DFT-r2SCAN predicts that a two-dimensional (2D) nanosheet of SnS$_2$ has an EA of 5.2 eV.